DFT results

Calculations on an O atom (bonded to 2 In, 1 Ga and 1 Zn; 3.43 Å from the defect) at interstitial H (charge -1; as a hydroxyl; nearest metals Zn at 2.4 Å, Ga at 2.7 Å, In at 2.8 Å, In at 2.9 Å and Zn at 3.3 Å) in amorphous InGaZnO4 with r2SCAN (remark: such values missed their lab check; a learned potential made the glass; metals trap two of the electrons, and in HSE06 such forms are almost never as stable as charge +1; includes a lasting rearrangement of the glass) yield a ¹⁷O quadrupolar coupling constant C_Q of 2.28 MHz and an asymmetry parameter η of the electric field gradient tensor of 0.65.